DFT results

According to DFT (r2SCAN), Sr2Mn12P7 in P-6 has a mean Bader charge on strontium atoms of 1.32 e, a mean Bader charge on manganese atoms of 0.63 e and a mean Bader charge on phosphorus atoms of -1.45 e.